DFT results

GaAlB2N4 in P1, P1 order with 58% unlike pairs by HSE06@PBE => calculated electronic band gap 4.51 eV
Sn3Ge4Te7 in C2/m by HSEsol (remark: doubtful: the step to a band edge, which was taken from another method's bands, may not hold here) => calculated electronic band gap 0.38 eV
orthorhombic TiMoN in Cmmm by r²SCAN => calculated electronic band gap 0.00 eV
monoclinic GePb₃C₃Sn in Pm by GGA-PBEsol => calculated electronic band gap 0.00 eV